DFT results

Q: What does r2SCAN+rVV10 give for single niobium adatom on suspended monolayer MoTe2 (1H polytype) without defects (remark: not checked against measurements; the top is a crossing of two electronic states; a trap on the path costs more to leave; assumes that the spin changes freely)?
A: The trans-sheet penetration energy barrier measured from the as-landed position is 0.78 eV.

Task: estimate the r2SCAN+rVV10//rev-vdW-DF2 result for MoO2Cl* on Si-precovered Mo(110), 16.9 Si nm⁻² (1.12 nm² cell) (remark: the same calculation in rev-vdW-DF2 missed its lab check on clean surfaces).
Answer: adsorption energy E_ads (negative = bound) -3.66 eV

Q: What does PBEsol ΔSCF on r2SCAN+rVV10 geometries give for a Cl atom (bonded to 2 Zr of the surface) of reacted Si2Cl6 (split into Cl4Si2 (on O and Zr) and 2 × Cl (on Zr)) on clean m-ZrO2(-111) (coverage 0.75 per nm²) (remark: not checked against measurements; other products may be lower)?
A: The Cl 2p3/2 core-level shift (CLS) from the line of Cl bound to Si in gas-phase Si2Cl6 is -3.10 eV.

Q: What does r2SCAN ΔSCF on r2SCAN+rVV10 geometries give for a surface Si atom (bonded to 3 O, and to O of the adsorbate; 2.1 Å below the adsorbate-free surface's top heavy atom) beside reacted acetylacetone (enol) (turned into C6H11O2 (with CH3 from the slab, on Si)) on α-cristobalite SiO2(101) with a surface Si–CH3 density of 4.9 nm⁻² (coverage 0.61 per nm²) (remark: its lab check passed, but had no case like this; other products may be lower)?
A: The Si 2p3/2 XPS binding energy referred to the vacuum level of the surface before adsorption and calibrated to a single measured peak is 107.56 eV, the Si 2p3/2 binding energy shift relative to the substrate peak is 0.10 eV, the initial-state component of the Si 2p3/2 binding energy shift with respect to the substrate line is 0.14 eV and the final-state (screening) contribution to the Si 2p3/2 binding energy shift from the substrate line is -0.04 eV.

Task: estimate the r2SCAN+rVV10 result for initially bare cubic TaN(100) with 5.2 N per nm² removed and 3 F put in place of each (0.77 nm² cell) (remark: a rebuilt layer, which a real surface needn't reach; from a provisional projection; r2SCAN+rVV10's magnetism here may be an artefact; the slab may be too thin; the starting surface has a lower form).
Answer: average ICOHP of the intact Ta–N back bonds before surface modification (lifted surface Ta bonded to 1 added F) -3.18 eV and ⟨ICOHP⟩ of intact Ta–N back bonds after modification (lifted surface Ta carrying 1 added F) -4.14 eV

Task: estimate the DD-PBE0 on HSE06 geometries result for C on N's site next to a vacancy of N in wurtzite AlN (space group P63mc) (charge +1, spin 1/2, about Cs symmetry, nucleus: Al with 4 N at 1.87 to 1.91 Å, 2.98 Å from the atom with the most spin, mean of 2 alike).
Answer: spin density integrated over the atom's Voronoi cell 0.003 electrons

Task: estimate the rev-vdW-DF2 result for the transfer of the acetylacetonate ligand from adsorbed Al(N(CH3)2)2(acac) to the Al/Rh-terminated RhAl(110) surface to leave adsorbed Al(N(CH3)2)2 (acac: acetylacetonate) (remark: the saddle has no imaginary mode on a rigid slab; the barrier may be too low, as DFT didn't follow the whole path; a much lower path may exist).
Answer: Al–O distance in the transition state, breaking bond 2.26 Å, net Bader charge of the adsorbate at the transition state -0.81 e and zero-point vibrational energy correction to the forward reaction barrier -0.07 eV

Q: What does harmonic transition-state theory on r2SCAN+rVV10//rev-vdW-DF2 give for the reaction Al(EtCp)(CH3)* → Al(EtCp)* + CH3* on Al/Ir-terminated IrAl(110) (remark: the same calculation in rev-vdW-DF2 missed its lab check on barriers; close to its periodic image, so may depend on the cell's size; a lower path, on which other bonds change too, may exist; a much lower path may exist)?
A: The log10 of the forward rate coefficient in s⁻¹ at 200 °C is -7.0, the log10 of the forward rate coefficient in s⁻¹ at 300 °C is -3.8, the log10 of the forward rate coefficient in s⁻¹ at 400 °C is -1.5 and the log10 of the reverse rate coefficient in s⁻¹ per surface site at 300 °C, for unit coverages of the reacting species is -0.6.

Q: What does RPBE ΔSCF on r2SCAN+rVV10 geometries give for a C atom (bonded to 2 H, C and Al) of intact adsorbed AlEt3 on bare RuAl(110) (coverage 1.00 per nm²) (remark: not checked against measurements)?
A: The core-level C 1s binding-energy shift (relative to C bonded to 2 H, C and Al in gaseous AlEt3, after adding the adsorbate-free surface's work function) is -1.28 eV.

Q: What does HSE06 (relaxed in HSE06) give for interstitial Cl in amorphous InGaZnO4 of low density (5.53 g/cm³) (at a site where it rests at charge -1 as a chloride ion, with Cl bonded to Zn at 2.28 Å, Zn at 2.63 Å, Fermi level at the conduction band minimum, against ½Cl2) (remark: a learned potential made the glass; not checked against measurements; one site in one model)?
A: The charged-state formation energy (q = -1) is -0.94 eV.

Q: What does r2SCAN+rVV10 give for tetragonal HfO2 in P42/nmc with Al at 6.25% of the cation sites, compensating O vacancies at 1.56% and non-compensating O vacancies at 3.12% of the O sites (stress-free, one quasi-random Hf30Al2O61 cell) (remark: the tetragonal cell is distorted, and is tetragonal only on average)?
A: The crystallographic density is 10.151 g/cc and the effective polar-mode frequency is 272 cm^-1.

Q: What does PBEsol on r2SCAN+rVV10 geometries give for an unsupported (111) nanosheet comprising 5 cationic layers of orthorhombic Pca21-HfO2 (polar axis c, with 1 H2O taken up on each face and 1 × (H⁺ taken off on the positive face and H⁺ added on the negative face) per 45 Å² cell) (remark: not checked against measurements; sensitive to the arrangement of H)?
A: The electron potential energy in vacuum outside the positive polar surface minus that outside the negative one is 0.63 eV.

Task: estimate the r2SCAN ΔSCF result for an O atom (neighbours Zn at 1.84 Å (which has 3 O), Zn at 1.89 Å (4 O), Zn at 1.94 Å (4 O); 2.89 Å from the defect) at an O vacancy (charge 0; the missing O was bonded to 1 Ga and 2 Zn; nearest metals Ga at 1.6 Å, Zn at 1.7 Å, Zn at 2.4 Å, Zn at 2.8 Å and Zn at 2.8 Å) in amorphous Ga-Zn-O with Ga:Zn = 1:5 (remark: not checked against measurements; a learned potential made the glass).
Answer: O 1s binding energy relative to the average for oxygen in the defect-free film -0.60 eV

Q: What does transition-state theory on RPBE//r2SCAN+rVV10 give for the reaction C5H5* + H* → CpH (ligand's removal by adsorbed hydrogen; following CpH → C5H5* + H*) on bare W(110) (1.13 nm² cell) (remark: not checked against measurements; the products lie above the transition state)?
A: The log10 of k in 1/s for the activated step at a temperature of 100 °C is 1.3, the log10 of k in 1/s for the activated step at a temperature of 200 °C is 3.8, the log10 of k in 1/s for the activated step at a temperature of 300 °C is 5.5 and the log10 of k in 1/s for the activated step at a temperature of 400 °C is 6.6.

Task: estimate the HSE result for Hf(Ti) in tetragonal PbTiO3 (space group P4mm, tetragonal).
Answer: Hf–O nearest-neighbour bond length for charge 0 1.92 Å and off-center distance of the Hf dopant, charge state 0 0.04 Å

Task: estimate the r2SCAN-D4//ωB97X-D3(BJ) result for the gas-phase ion-pair formation e⁻ + InCl(NEtMe) → In(NEtMe)⁺ + Cl⁻ + e⁻ (remark: not checked against measurements).
Answer: thermodynamic energy threshold E_thr at 0 K 5.79 eV